{"compound": "KInSn", "space_group": "#62", "method": "r²SCAN", "volume per atom [Å³/atom]": 31}
{"compound": "KNiFeF6", "space_group": "P4mm", "method": "r²SCAN+U", "volume per atom [Å³/atom]": 14}
{"compound": "Na2OsVO6", "space_group": "#14", "method": "r²SCAN", "total magnetic moment per atom [Bohr magnetons per atom]": 0.0}
{"compound": "Lu5IrPb4", "space_group": "#124", "method": "r²SCAN", "volume per atom [Å³/atom]": 27}
{"compound": "HgIBr", "space_group": "#8", "method": "r²SCAN+D4", "volume per atom [Å³/atom]": 37}
{"compound": "PtSbAs", "space_group": "Pmn21", "method": "r²SCAN+rVV10", "mass per unit volume [g/cm3]": 10.33, "energy relative to competing phases [meV atom⁻¹]": 55, "crystal binding energy relative to isolated atoms [eV per atom]": 4.50, "N(EF) [per eV per atom]": 0.13}
{"compound": "CaMgGe", "space_group": "#62", "method": "PBE", "mass per unit volume [g/cm3]": 3.22, "energy relative to competing phases [meV atom⁻¹]": -128, "crystal binding energy relative to isolated atoms [eV per atom]": 2.95, "N(EF) [per eV per atom]": 0.04}
{"compound": "NbI4", "space_group": "#36", "method": "r²SCAN+D4", "mass per unit volume [g/cm3]": 5.36, "energy relative to competing phases [meV atom⁻¹]": -7, "expt.": "density = 5.6 g/cm³"}